{"formula": "TiSnPtS6", "sg": "Cm, monoclinic", "xc": "HSE06", "computed smallest direct gap [eV]": 1.753}
{"formula": "Hf2Zr3C2N3", "sg": "Cm, monoclinic", "case": "neutral native nitrogen interstitial (N_{i}), 30-atom supercell, elemental reference states", "xc": "PBEsol", "formation energy [eV]": 2.2}
{"formula": "MnAg3Se4", "sg": "I-42m, tetragonal", "case": "rhenium substituting for manganese (ReMn), sublattice concentration 1/4", "xc": "r2SCAN", "lattice constant a [Å]": 6.032, "lattice constant c [Å]": 11.16, "mean distance from the doped site to its 4 nearest neighbours [Å]": 2.301, "change in volume per atom [%]": 0.834}
{"formula": "Mg2CdZn5O8", "sg": "P3m1, trigonal", "case": "neutral zinc-site vacancy (VZn) (site 1 of 5), 64-atom simulation cell", "xc": "r2SCAN", "computed widest gap near the Fermi level [eV]": 0.501, "computed gap between filled and empty levels [eV]": 0.000}
{"formula": "Hf3N2(10-11) surface", "sg": "R-3c, rhombohedral", "case": "9.1 Å thick film", "xc": "r2SCAN", "density of states within about 0.2 eV of the Fermi level [states/eV per atom]": 0.493}
{"formula": "RhNi3Al4", "sg": "P4/mmm, tetragonal", "case": "platinum substituting for rhodium (PtRh), sublattice concentration 1/4", "xc": "OFR2", "density of states within about 0.4 eV of the Fermi level [states/eV per atom]": 0.428}
{"formula": "VTaO4", "sg": "P2/c, monoclinic", "case": "neutral native tantalum interstitial (Ta_{i}), 24-atom supercell, elemental reference states", "xc": "r2SCAN+D3(BJ)-ATM", "remark": "doubtful: it includes the strain energy of another functional's geometry", "formation energy [eV]": 0.9}
{"formula": "Ti6Ni7Al16", "sg": "Fm-3m, cubic", "case": "silicon substituting for aluminum (SiAl) (12-fold site), sublattice concentration 1/16", "xc": "r2SCAN+rVV10", "density of states within about 0.4 eV of the Fermi level [states/eV per atom]": 0.368}